First-principles data

We ran HSE06 on Ga₅N₃As₂ in C2 and found that its mean electron effective mass is 0.11 m_e.
We ran r²SCAN on the (11-20) surface of Cd3Zn2Se2Te3 in R3m (4.4 Å film) and found that its surface energy is 0.25 J/m2.